{"compound": "bare Mo(110) versus amorphous Al2O3 with 7.2 F per nm²", "system": "initial uptake of MoO2Cl2 after the inhibitor aniline (100 Pa; a full layer wherever it stays), precursor at 10 Pa", "method": "transition-state theory on optB88-vdW//r2SCAN+rVV10 (no better than guessing on published processes)", "remark": "r2SCAN+rVV10 missed its lab check on sticking probabilities; first steps on ideal surfaces, not a film's selectivity; one patch of a glass that a learned potential made; the limits are for a further step that takes 1 s or no time; the slab has a lower form; this approach missed its lab check on selectivity; uptake on Mo(110) may be too high", "lower limit of log10 of the uptake rate on Mo(110) over that on fluorinated Al2O3 (250 °C)": -8.8, "upper limit of log10 of the uptake rate on Mo(110) over that on fluorinated Al2O3 (250 °C)": 11.3}